{"compound": "reaction Ir(MeCp)(cod)(g) + 9/2 CH3CH(CH3)OH(g) → Ir(s) + 9/2 CH3C(CH2)OH(g) + 7 C2H4(g)", "system": "cod: 1,5-cyclooctadiene", "method": "RPBE//rev-vdW-DF2", "remark": "this method missed its lab check, putting depositions too far uphill", "electronic reaction energy [eV]": 5.21, "reaction free energy with each gas at 1 bar (200 °C) [eV]": -0.57, "reaction free energy with each gas at 1 bar (300 °C) [eV]": -1.64, "reaction free energy with each gas at 1 bar (400 °C) [eV]": -2.70}